{"compound": "Zn2HgBeMg2Te3S3", "space_group": "P1", "method": "optPBE-vdW", "hole conductivity effective mass (directional harmonic mean) [m0]": 0.354, "mixing enthalpy with respect to C2 Mg2BeHgZn2Te6 and C2 Mg2BeHgZn2S6 [meV/atom]": 37.35}
{"compound": "InGaMgO4", "space_group": "Imma", "method": "DFT-PBEsol", "softest optical mode frequency at q = 0 (negative if unstable) [cm^-1]": 93.18, "mean electronic dielectric constant ε∞": 3.939, "average κL at room temperature [W/(m K)]": 15.18, "isotopically pure lattice thermal conductivity κ_pure at room temperature, averaged over x, y and z [W/(m K)]": 15.25, "long-wavelength refractive index n∞ averaged over polarisation directions": 1.985}